First-principles data

HSE06 predicts that the (0001) surface of CaIrO3 [R-3] (9.7 Å film) has a largest local magnetic moment (spin contribution) of 0.556 Bohr magnetons. r²SCAN gives a neutral Zn-on-Te antisite in CaZnTeO5 [C2/c] (32-atom cell) a largest local magnetic moment (spin contribution) of 0.697 Bohr magnetons.